According to one-shot HSE06 on r2SCAN+rVV10 orbitals and geometries, an unsupported 5-cation-layer Hf<sub>0.5</sub>Zr<sub>0.5</sub>O<sub>2</sub> (111) slab cleaved from the monoclinic P21/c phase (Hf planes alternating with Zr planes, NH<sub>3</sub> coverage: 3 per 49 Å² cell on each face) (remark: not checked against measurements; sensitive to the arrangement of H) has an ionisation potential shift relative to the clean slab (measured from the bulk valence band maximum, averaged over the two faces) of -2.78 eV.